{"compound": "hydroxylated monoclinic HfO2(001), with 7.6 bridging OH per nm², then modified (added HF: 5.7 per nm²)", "system": "recoil ejection of HfF from the surface, kick along the outward normal to the group HfF as a whole, which has 5 Hf-O and 1 Hf-F bonds to the surface and whose Hf lies 1.93 Å below the highest atom, 1.06 nm² cell at 0 K, one trajectory after a recoil of 13.02 eV, the departing fragment being the kicked atoms with any ligands that hung on them, less any that have broken away", "method": "r2SCAN molecular dynamics", "remark": "may be off, as the trajectory didn't conserve energy well", "m_sph of the departing fragment at t = 200.8 fs [Bohr magnetons]": 0.00, "m_sph of the departing fragment at t = 263.8 fs [Bohr magnetons]": 0.00, "m_sph of the departing fragment at t = 347.6 fs [Bohr magnetons]": 0.00, "m_sph of the departing fragment at t = 435.7 fs [Bohr magnetons]": 0.00, "m_sph of the departing fragment at t = 515.44 fs [Bohr magnetons]": 0.00}
{"compound": "amorphous In-Ga-Zn oxide (In:Ga:Zn = 2:1:3)", "system": "In atom (bonded to 5 O at 2.09 to 2.25 Å), defect-free, quenched sample 4", "method": "LAK on r2SCAN geometries", "remark": "such values missed their lab check, which had only other elements; a learned potential made the glass; the sign means little, as η is near 1", "C_Q(¹¹⁵In) [MHz]": 157}